DFT results

1. antifluorite rubidium telluride (Fm-3m): DFT (LDA) average electron effective mass 0.28 mₑ